| formula | space group | functional | mean atomic volume [Å³/atom] |
|---|---|---|---|
| GaInP2 | C2/m, #12 | PET-OMAD-S (machine-learned potential) | 18 |